Calculated properties

compound	space group	functional	formation energy per atom [eV per atom]
LiNpSnCl6	P-31c	r2SCAN+rVV10	-1.9